Formula  Case  Functional  Remark  Result
C on Si's site near the interface of SiO2 on 4H-SiC(11-20)  2.0 Å into the amorphous SiO2 from interface 2, at a site bonded to 1 C + 3 O  HSE06  one site in one model; its depth differs with its charge  spin-only total magnetic moment of the supercell, charge state +2 0.00 μ_B; distance from the C atom to its nearest bonded neighbor, O, in the +2 charge state 1.291 Å; net atomic charge on the C atom from IAO population analysis, charge state +2 0.64 e
N vacancy with 2 H atoms added near the interface between Si<sub>3</sub>N<sub>4</sub> and the polar faces of GaN  Ga-face (0001) GaN/a-Si<sub>3</sub>N<sub>4</sub> interface 1, 1.5 Å into the Si<sub>3</sub>N<sub>4</sub>  HSE06  one site in one model; the passivant doesn't stay bonded at the defect; the defect moves or rebonds away from this site  spin-only total magnetic moment of the supercell, charge state +2 1 μ_B; largest atomic Hirshfeld spin population, on Ga, charge state +2 0.35 μ_B
an O vacancy with 2 N in place of 2 O beside it near the interface of amorphous Al2O3 on amorphous InGaZnO4  0.2 Å into the amorphous InGaZnO4 from interface 1  HSE06  one site in one model; involves a charge at which two N have bonded as N2 or its anion; the defect moves or rebonds away from this site; its depth differs with its charge  spin-only total magnetic moment of the supercell, charge state +5 1 μ_B; largest atomic Hirshfeld spin population, on N, charge state +5 0.40 μ_B
near-interface V_O in a HfO<sub>2</sub>/SiO<sub>2</sub>/Si(001) heterostructure  2.8 Å into the amorphous HfO<sub>2</sub> from interface 3, the second SiO<sub>2</sub>/HfO<sub>2</sub> interface, bonded to 4 hafnium atoms  HSE06  one site in one model  spin-only total magnetic moment of the supercell, charge state 0 0.00 μ_B; shortest Hf-Hf distance across the vacancy in charge state 0 3.21 Å
interstitial Zn near the interface of amorphous SiO2 on amorphous InGaZnO4 (model 2)  0.0 Å into the amorphous InGaZnO4 from interface 1, bonded to 4 O at charge +2  HSE06  one site in one model; the defect moves or rebonds away from this site  spin-only total magnetic moment of the supercell, charge state +2 0.00 μ_B; distance from the Zn atom to its nearest bonded neighbor, O, in the +2 charge state 1.905 Å; net atomic charge on the Zn atom from IAO population analysis, charge state +2 1.51 e
an O vacancy with added 2 F near the interface of Al2O3 on cation-terminated In0.5Ga0.5As(001)  0.1 Å into the In0.5Ga0.5As from interface 1, the upper cation-terminated (001) face of In0.5Ga0.5As against Al2O3  HSE06  one site in one model  spin-only total magnetic moment of the supercell, charge state -2 0.00 μ_B
V_O near the Al<sub>2</sub>SiO<sub>5</sub>/GaN(0001) interface  3.3 Å into amorphous Al<sub>2</sub>SiO<sub>5</sub> from interface 1 (Ga face, (0001), of GaN against Al<sub>2</sub>SiO<sub>5</sub>), site bonded to 2 Al + 1 Si  HSE06  one site in one model  spin-only total magnetic moment of the supercell, charge state +2 0.00 μ_B; shortest Al-Al distance across the vacancy in charge state +2 3.61 Å
normal Si–Si bond carrying an added N atom close to the Si(001)/Si<sub>4</sub>O<sub>5</sub>N<sub>2</sub> interface  located in Si, interface 1 at a distance of 1.0 Å  HSE06  one site in one model  spin-only total magnetic moment of the supercell, charge state 0 1 μ_B; distance from the N atom to its nearest bonded neighbor, Si, in the 0 charge state 1.636 Å; net atomic charge on the N atom from IAO population analysis, charge state 0 -0.98 e; largest atomic Hirshfeld spin population, on N, charge state 0 0.33 μ_B
O vacancy with added H near the Al<sub>2</sub>O<sub>3</sub>/In-terminated InAs(001) interface  0.4 Å into the amorphous Al2O3 from interface 1, the upper cation-terminated (001) face of InAs against Al2O3  HSE06  one site in one model; the passivant doesn't stay bonded at the defect; its depth differs with its charge  spin-only total magnetic moment of the supercell, charge state +3 0.00 μ_B; distance from the H atom to its nearest bonded neighbor, O, in the +3 charge state 0.973 Å; net atomic charge on the H atom from IAO population analysis, charge state +3 0.41 e
O vacancy with Mg in place of Hf beside it near the interface of monoclinic HfO2(001) on amorphous SiO2  m-HfO<sub>2</sub> side of interface 1, defect-interface separation 0.2 Å  HSE06  one site in one model; the defect moves or rebonds away from this site  spin-only total magnetic moment of the supercell, charge state +2 0.00 μ_B
substitutional aluminum (Al_In) with additional fluorine near the a-HfO<sub>2</sub>/a-In<sub>2</sub>O<sub>3</sub> heterointerface  within non-crystalline In<sub>2</sub>O<sub>3</sub>, 6.7 Å from interface no. 1  HSE06  one site in one model  spin-only total magnetic moment of the supercell, charge state +2 1 μ_B; largest atomic Hirshfeld spin population, on O, charge state +2 0.50 μ_B
F-decorated V_O near the interface of Hf<sub>0.5</sub>Zr<sub>0.5</sub>O<sub>2</sub>/SiO<sub>2</sub>/Si(001)  0.1 Å into the amorphous SiO2 from interface 2, the first interface of SiO2 with Hf0.5Zr0.5O2  HSE06  one site in one model  spin-only total magnetic moment of the supercell, charge state +1 0.00 μ_B; distance from the F atom to its nearest bonded neighbor, Zr, in the +1 charge state 2.038 Å; net atomic charge on the F atom from IAO population analysis, charge state +1 -0.48 e
Sn on Si's site near the interface of SiO2 on Si3N4  1.2 Å into the amorphous SiO2 from interface 2, at a site bonded to 1 N + 3 O  HSE06  one site in one model  spin-only total magnetic moment of the supercell, charge state 0 0.00 μ_B; distance from the Sn atom to its nearest bonded neighbor, O, in the 0 charge state 1.921 Å; net atomic charge on the Sn atom from IAO population analysis, charge state 0 1.80 e
an O vacancy with added 2 F near the interface of orthorhombic Hf0.5Zr0.5O2(100) on amorphous SiO2  1.9 Å into the amorphous SiO2 from interface 1  HSE06  one site in one model  spin-only total magnetic moment of the supercell, charge state 0 0.00 μ_B
a Si vacancy near the interface of SiO2 on Si0.75Ge0.25(110) strained to Si  8.7 Å into the Si0.75Ge0.25 from interface 1, at a site bonded to 3 Ge + 1 Si  HSE06  one site in one model  spin-only total magnetic moment of the supercell, charge state 0 0.00 μ_B; min. Si-Ge distance across vacancy (charge state 0) 2.85 Å
interstitial O near the SiO<sub>2</sub>/Si(111) interface  Δz = 0.7 Å into Si from interface 2, 2 Si bonded in the 0 state, 2 Si in the -2 state  HSE06  one site in one model; its rebonding leaves an atom further out short of a bond; its depth differs with its charge  spin-only total magnetic moment of the supercell, charge state -1 1 μ_B; distance from the O atom to its nearest bonded neighbor, Si, in the -1 charge state 1.660 Å; net atomic charge on the O atom from IAO population analysis, charge state -1 -0.93 e; largest atomic Hirshfeld spin population, on Si, charge state -1 0.39 μ_B
an Al dangling bond (backed by three N) with Zn in place of the Al near the interface of Si3N4 on the polar faces of Al0.25Ga0.75N  0.7 Å into the Al0.25Ga0.75N from interface 1, the metal face, (0001), of Al0.25Ga0.75N against Si3N4  HSE06  one site in one model  spin-only total magnetic moment of the supercell, charge state -1 1 μ_B; distance from the Zn atom to its nearest bonded neighbor, N, in the -1 charge state 2.063 Å; net atomic charge on the Zn atom from IAO population analysis, charge state -1 1.19 e; largest atomic Hirshfeld spin population, on Zn, charge state -1 0.35 μ_B
vacant Ge site near the boundary between HfO<sub>2</sub> and a Ge(001) substrate  in Ge, d = 1.8 Å from interface 1 (top Ge(001) face/HfO<sub>2</sub>), site CN = 4 (Ge)  HSE06  one site in one model  spin-only total magnetic moment of the supercell, charge state -4 0.00 μ_B; shortest Ge-Ge distance across the vacancy in charge state -4 2.77 Å
an O vacancy with added S near the interface of amorphous Al2O3 on β-Ga2O3(-201)  1.1 Å into the amorphous Al2O3 from interface 1  HSE06  one site in one model  spin-only total magnetic moment of the supercell, charge state +3 1 μ_B; distance from the S atom to its nearest bonded neighbor, O, in the +3 charge state 1.544 Å; net atomic charge on the S atom from IAO population analysis, charge state +3 0.67 e; largest atomic Hirshfeld spin population, on S, charge state +3 0.53 μ_B
an N vacancy with added O near the interface of Si3N4 on Si(001)  0.3 Å into the amorphous Si3N4 from interface 1  HSE06  one site in one model  spin-only total magnetic moment of the supercell, charge state -1 0.00 μ_B; distance from the O atom to its nearest bonded neighbor, Si, in the -1 charge state 1.623 Å; net atomic charge on the O atom from IAO population analysis, charge state -1 -0.90 e
O vacancy near the interface between amorphous Al<sub>2</sub>O<sub>3</sub> and monolayer MoS<sub>2</sub>, Al<sub>2</sub>O<sub>3</sub> on top  4.8 Å deep in the a-Al<sub>2</sub>O<sub>3</sub> layer measured from interface 2, bonded to 3 Al  HSE06+D3(BJ)  one site in one model  spin-only total magnetic moment of the supercell, charge state 0 0.00 μ_B; shortest Al-Al distance across the vacancy in charge state 0 2.73 Å
Zn_i point defect near the interface of a-Al<sub>2</sub>O<sub>3</sub> on a-InGaZn<sub>4</sub>O<sub>7</sub>  5.5 Å into the amorphous Al2O3 from interface 1, bonded to 4 O at charge +2  HSE06  one site in one model; the defect moves or rebonds away from this site  spin-only total magnetic moment of the supercell, charge state +2 0.00 μ_B; distance from the Zn atom to its nearest bonded neighbor, O, in the +2 charge state 1.893 Å; net atomic charge on the Zn atom from IAO population analysis, charge state +2 1.56 e
H_i at the SiO<sub>2</sub>/Al<sub>0.25</sub>Ga<sub>0.75</sub>N interface for both polarities of Al<sub>0.25</sub>Ga<sub>0.75</sub>N  2.4 Å into the amorphous SiO2 from interface 1, the metal face, (0001), of Al0.25Ga0.75N against SiO2, bonded to 1 O at charge +1, bonded to 1 Al + 1 Si at charge -1  HSE06  one site in one model; the H stays a proton, with its electrons on the stack's own atoms  spin-only total magnetic moment of the supercell, charge state 0 1 μ_B; distance from the H atom to its nearest bonded neighbor, O, in the 0 charge state 0.965 Å; net atomic charge on the H atom from IAO population analysis, charge state 0 0.41 e; largest atomic Hirshfeld spin population, on Ga, charge state 0 0.45 μ_B
Se vacancy with added Cl near the interface of amorphous HfO<sub>2</sub> on monolayer WSe<sub>2</sub>  1.6 Å from interface 1, on the WSe<sub>2</sub> monolayer side  HSE06+D3(BJ)  one site in one model  spin-only total magnetic moment of the supercell, charge state +1 0.00 μ_B; distance from the Cl atom to its nearest bonded neighbor, W, in the +1 charge state 2.459 Å; net atomic charge on the Cl atom from IAO population analysis, charge state +1 -0.07 e
B substituting for the Si atom at a dangling-bond site (three Si back bonds) near the HfO<sub>2</sub>/Si(001) interface  distance from interface 2 0.7 Å, within Si, underside (001) face adjoining HfO<sub>2</sub>  HSE06  one site in one model  spin-only total magnetic moment of the supercell, charge state -1 1 μ_B; distance from the B atom to its nearest bonded neighbor, Si, in the -1 charge state 2.011 Å; net atomic charge on the B atom from IAO population analysis, charge state -1 -0.77 e; largest atomic Hirshfeld spin population, on B, charge state -1 0.41 μ_B
1H-MoS<sub>2</sub> monolayer (free-standing) with two nearest-possible S vacancies on opposite faces, plus one B atom  at the saddle point for passage through the sheet  RPBE-D3(0) on r2SCAN+rVV10 geometries  bonds of the sheet break open  net spin magnetic moment μ<sub>s</sub> 1 μ_B
1H-WSe<sub>2</sub> monolayer (free-standing) with two nearest-possible Se vacancies on opposite faces, plus one B atom  at the saddle point for passage through the sheet  r2SCAN+rVV10  bonds of the sheet break open  net spin magnetic moment μ<sub>s</sub> 1 μ_B
C on Ga's site with added H near the interface of Al2O3 on GaN(0001)  3.3 Å deep in GaN, interface 1, Ga-face (0001) GaN/Al<sub>2</sub>O<sub>3</sub>  HSE06  one site in one model; the passivant doesn't stay bonded at the defect  spin-only total magnetic moment of the supercell, charge state +1 1 μ_B; largest atomic Hirshfeld spin population, on C, charge state +1 0.47 μ_B
interstitial H near the interface of amorphous La2O3 on amorphous SiO2  4.2 Å into the amorphous SiO2 from interface 1, bonded to 1 O at charge +1, bonded to 1 Si at charge -1  HSE06  one site in one model; its depth differs with its charge  spin-only total magnetic moment of the supercell, charge state +1 0.00 μ_B; distance from the H atom to its nearest bonded neighbor, O, in the +1 charge state 0.956 Å; net atomic charge on the H atom from IAO population analysis, charge state +1 0.43 e
H_i near the o-Hf<sub>0.5</sub>Zr<sub>0.5</sub>O<sub>2</sub>(100)/a-Al<sub>2</sub>O<sub>3</sub> interface  d = 2.1 Å from interface 2 into a-Al<sub>2</sub>O<sub>3</sub>, bonding: 1 O (q = +1), 1 Al (q = -1)  HSE06  one site in one model  spin-only total magnetic moment of the supercell, charge state 0 1 μ_B; net atomic charge on the H atom from IAO population analysis, charge state 0 0.06 e; largest atomic Hirshfeld spin population, on H, charge state 0 0.48 μ_B
In_i point defect near the interface of a-Al<sub>2</sub>O<sub>3</sub> on a-InGa<sub>3</sub>Zn<sub>2</sub>O<sub>8</sub>  3.8 Å into the amorphous InGa3Zn2O8 from interface 1, bonded to 5 O at charge +3  HSE06  one site in one model; the defect moves or rebonds away from this site  spin-only total magnetic moment of the supercell, charge state +3 0.00 μ_B; distance from the In atom to its nearest bonded neighbor, O, in the +3 charge state 2.054 Å; net atomic charge on the In atom from IAO population analysis, charge state +3 1.19 e
Zr adsorbed on free-standing single-layer 2H-MoTe<sub>2</sub>  -  HSE06  the same atoms are lower as another defect; such sites, shapes and spins missed their lab check  total spin moment, charge state +2 2 μ_B; nearest-neighbor distance of the Zr atom (to Te) in the +2 charge state 2.80 Å; vertical distance of Zr above the outermost atomic plane, charge +2 1.79 Å; q<sub>Bader</sub>(Zr), charge state +2 1.24 e; total spin moment, charge state +1 3 μ_B; nearest-neighbor distance of the Zr atom (to Te) in the +1 charge state 2.75 Å